Computed values

Formula	Symmetry	Case	Theory	Remark	Mode-averaged phonon scattering rate at 2 THz due solely to defect-induced mass disorder [ns⁻¹]	Mode-averaged phonon scattering rate at 3 THz due solely to defect-induced mass disorder [ns⁻¹]	Mode-averaged phonon scattering rate at 4 THz due solely to defect-induced mass disorder [ns⁻¹]	Mode-averaged phonon scattering rate at 6 THz due solely to defect-induced mass disorder [ns⁻¹]	Mode-averaged phonon scattering rate at 8 THz due solely to defect-induced mass disorder [ns⁻¹]	Mode-averaged phonon scattering rate at 12 THz due solely to defect-induced mass disorder [ns⁻¹]
4H-SiC	P63mc	Sc on Si's site, 4H polytype, quasi-cubic (k) Si site, charge -1, no free-carrier scattering, 1e20 defects/cm³	PBEsol (partly with r2SCAN force constants) + T-matrix and Boltzmann transport	the same calculation in r2SCAN missed its lab check on dopants that give free carriers; from a small supercell, whose images affect the defect strongly	0.031	0.18	0.67	6.6	43	26